{"compound": "alpha-AlF₃", "system": "substitutional Ba impurity at the Al site", "method": "HSE06", "remark": "this charge state isn't settled", "distance from the Ba atom to its nearest neighbour, F (charge -1) [Å]": 2.34, "displacement of the Ba atom from the lattice site (charge -1) [Å]": 0.48}
{"compound": "rutile MgF₂", "space_group": "P4₂/mnm", "system": "substitutional Ba impurity at the Mg site", "method": "HSE06", "distance from the Ba atom to its nearest neighbour, F (charge +1) [Å]": 2.36, "displacement of the Ba atom from the lattice site (charge +1) [Å]": 0.40, "distance from the Ba atom to its nearest neighbour, F (charge 0) [Å]": 2.37, "displacement of the Ba atom from the lattice site (charge 0) [Å]": 0.24}